Calculated properties

[r2SCAN] Al3Ni (Pnma): density ρ = 4.06 g/cm³, E_compound − E_competing phases = -11 meV/atom, atomization energy per atom = 4.27 eV per atom, electronic density of states at the Fermi level N(EF) = 0.28 per eV per atom [measured: density 3.95 g/cm³ (ε)]
[r2SCAN+rVV10] F2Mg3O10S6Si4W3 (P1): density ρ = 4.82 g/cm³, E_compound − E_competing phases = 9 meV/atom, atomization energy per atom = 5.99 eV per atom
[r2SCAN] Ni2Si2Sm (I4/mmm): density ρ = 7.06 g/cm³, electronic density of states at the Fermi level N(EF) = 0.603 per eV per atom
[r2SCAN+rVV10] Ca7Li2S14Si4Sr4 (P-3m1): density ρ = 2.80 g/cm³, E_compound − E_competing phases = 61 meV/atom, atomization energy per atom = 4.82 eV per atom
[r2SCAN] B3CoV2 (Cmcm): density ρ = 6.20 g/cm³, E_compound − E_competing phases = 110 meV/atom, atomization energy per atom = 6.05 eV per atom, electronic density of states at the Fermi level N(EF) = 0.55 per eV per atom
[r2SCAN] Al2Cl2W (I4/mmm): density ρ = 5.16 g/cm³, E_compound − E_competing phases = 524 meV/atom, atomization energy per atom = 4.05 eV per atom, electronic density of states at the Fermi level N(EF) = 0.74 per eV per atom
[r2SCAN] Co8Fe4GeMn3 (Pm-3m): density ρ = 8.39 g/cm³, E_compound − E_competing phases = 28 meV/atom, atomization energy per atom = 4.59 eV per atom, electronic density of states at the Fermi level N(EF) = 0.21 per eV per atom
[r2SCAN+rVV10] Bi-V, without spin polarization: density ρ = 11.36 g/cm³, atomization energy per atom = 2.36 eV per atom, electronic density of states at the Fermi level N(EF) = 0.62 per eV per atom [measured: Bi (R-3m): cohesive energy 207.1 kJ/mol (sublimation enthalpy at 298 K); Bi (rhombohedral, R-3m): density 9.8 g/cm³ (298 K)]
[r2SCAN] Ba4Mn2O7 (Cmce): density ρ = 6.08 g/cm³, E_compound − E_competing phases = -33 meV/atom, atomization energy per atom = 5.33 eV per atom
[r2SCAN+rVV10] Ge4HfS6 (R3c): density ρ = 4.52 g/cm³, E_compound − E_competing phases = 219 meV/atom, atomization energy per atom = 4.25 eV per atom
[r2SCAN+rVV10] SrCaCuSi (R3m): density ρ = 3.15 g/cm³, E_compound − E_competing phases = 67 meV/atom, atomization energy per atom = 3.64 eV per atom, electronic density of states at the Fermi level N(EF) = 0.55 per eV per atom
[r2SCAN+U] CoFe2O6Tc (R3): density ρ = 5.81 g/cm³, E_compound − E_competing phases = 23 meV/atom